{"formula": "In2AlBAs4", "sg": "No. 38", "case": "(001)-plane biaxial strain: +1.5%", "xc": "N12", "energy relative to the unstrained structure [meV atom⁻¹]": 3.091, "mean in-plane stress σ_∥ (positive = tensile) [GPa]": 1.515}